DFT results

When the elementary step HCN* + * → CN* + H* on Ni2Al3(10-11) with Al termination is calculated with harmonic transition-state theory on RPBE//rev-vdW-DF2, the log10 of the forward rate constant in s⁻¹ (200 °C) is -0.3, the log10 of the forward rate constant in s⁻¹ (300 °C) is 2.1, the log10 of the forward rate constant in s⁻¹ (400 °C) is 3.8, the log10 of the backward rate constant in s⁻¹ (300 °C, per site at unit coverages) is 5.3 and the log10 of the reaction probability per collision from the gas (300 °C) is -0.4.

When an O atom (bonded to 4 Zn; 3.28 Å from the defect) at interstitial H (charge -1; as a hydroxyl; nearest metals Zn at 2.0 Å, Zn at 2.3 Å, Zn at 2.5 Å, Zn at 2.5 Å and Zn at 2.8 Å) in amorphous indium zinc oxide with an atomic In:Zn ratio of 1:5 is calculated with DFT (r2SCAN) (remark: such values missed their lab check; a learned potential made the glass; it may ionize in a larger cell; metals trap two of the electrons, and in HSE06 such forms are almost never as stable as charge +1), the quadrupole coupling C_Q of ¹⁷O is 2.88 MHz and the field-gradient asymmetry η is 0.13.

When Ir diffusion via vacancies in niobium nitride Nb2N (space group #162) (substituting for Nb, as a complex with a vacant Nb site) is calculated with optB86b-vdW on r²SCAN geometries (remark: not checked against measurements), the solute-vacancy binding energy (positive if they attract) is 0.54 eV.

When an O atom (bonded to 2 In and 2 Zn at 2.11 to 2.21 Å) in amorphous In-Ga-Zn oxide (In:Ga:Zn = 5:1:3) (defect-free, quenched sample 5) is calculated with r²SCAN with semicore states (remark: such values missed their lab check; a learned potential made the glass), the quadrupole coupling C_Q of ¹⁷O is 3.96 MHz.